DFT results

We ran r2SCAN meta-GGA on LiHg2(NO3)2 (C2/m) and found that its E<sub>form</sub> is -0.57 eV per atom.

When cubic CoFeMn<sub>2</sub> (F-43m) is calculated with r2SCAN meta-GGA, the average Mn Bader charge is 0.26 e, the average Fe Bader charge is -0.05 e and the average Co Bader charge is -0.47 e.

When rhombohedral BiLaO<sub>3</sub> (R3c) is calculated with r2SCAN shifted to the HSE06 gap, the n<sub>o</sub>(589 nm) is 2.31 and the c-axis refractive index at 589 nm is 2.28.

When hexagonal Al<sub>3</sub>Ga<sub>3</sub>La<sub>2</sub> (P-6m2) is calculated with r2SCAN meta-GGA, the average volume per atom is 21.9 A^3/atom.

We ran r2SCAN meta-GGA on monoclinic Pt<sub>2</sub>Ag<sub>3</sub>LiO<sub>6</sub> (C2/m) and found that its hole mass parallel to the c-axis is 1.9 m_0, its m<sub>h</sub>* normal to the bc plane is 2.9 m_0 and its hole effective mass along [010] is 3.4 m_0.

When Hf2NbTe (P4/mmm) is calculated with r2SCAN meta-GGA, the interband part of Im ε(ω) at a photon energy of 3 eV is 15 and the interband part of Im ε(ω) at a photon energy of 5 eV is 12.

We ran r2SCAN meta-GGA on orthorhombic Cd<sub>2</sub>AgMg (Pmmn) and found that its hyperbolic bandwidth is 0.00 eV and its avg. Im ε<sub>inter</sub> for λ from 800 to 2500 nm is 22.

We ran r2SCAN meta-GGA on orthorhombic Ga<sub>2</sub>V<sub>5</sub>Nb (Pbam) and found that its plasma frequency is 2.56 eV, its root mean square (RMS) electron velocity on the Fermi surface is 2.11 ×10⁵ m/s, its ρλ is 17.7 ×10⁻¹⁶ Ω m², its smallest principal plasma frequency is 2.39 eV, its maximum plasma frequency is 2.73 eV and its ρ × λ (best axis) is 15.4 ×10⁻¹⁶ Ω m².